DFT results

DFT-r2SCAN run on rutile SnO2 in P42/mnm, no. 136, vacancy–hydrogen defect pair (V_Sn–H_i), defect charge of -3 (remark: such values missed their lab check, which had only other elements) finished: initial-state Sn 3d binding-energy shift from the perfect crystal (one atom 4.2 Å from the defect's centre) = -1.22 eV